Calculated properties

| Crystal | Case | Method | ΔH$_{rxn}$(298 K) [eV] |
|---|---|---|---|
| reaction Ru(tmm)(CO)3(g) + 2 N2H4(g) → Ru(s) + 4 HCN(g) + 3 CO(g) + 5 H2(g) | tmm: trimethylenemethane | CCSD(T) with measured sublimation enthalpies | 4.04 |